First-principles data

transition-state theory on rev-vdW-DF2//r2SCAN+rVV10 (no better than guessing on published processes) gives the initial uptake of tricarbonyl(trimethylenemethane)ruthenium with no inhibitor on amorphous Si3N4 surface with 4.3 NH2 and 4.3 NH groups per nm², as against an amorphous SiO2 surface with 4.1 OH groups per nm² (precursor at 10 Pa) (remark: this method missed its lab check on sticking probabilities; first steps on ideal surfaces, not a film's selectivity; one patch of a glass that a learned potential made; the limits are for a further step that takes 1 s or no time; the reference surface relaxed to a lower form; the slab has a lower form; this approach missed its lab check on selectivity) a lower-bound estimate of the decadic logarithm of the uptake-rate ratio of Si3N4 to SiO2 at 150 °C of -6.4, a lower-bound estimate of the decadic logarithm of the uptake-rate ratio of Si3N4 to SiO2 at 250 °C of -6.5, a lower-bound estimate of the decadic logarithm of the uptake-rate ratio of Si3N4 to SiO2 at 350 °C of -5.2, an upper limit of the base-10 logarithm of the uptake rate on Si3N4 relative to SiO2 at 150 °C of -1.2, an upper limit of the base-10 logarithm of the uptake rate on Si3N4 relative to SiO2 at 250 °C of 1.4 and an upper limit of the base-10 logarithm of the uptake rate on Si3N4 relative to SiO2 at 350 °C of 3.4.